{"formula": "Ba8Nb7WO28", "sg": "P1", "xc": "r2SCAN meta-GGA", "formation energy from the elements [eV atom⁻¹]": -3.01}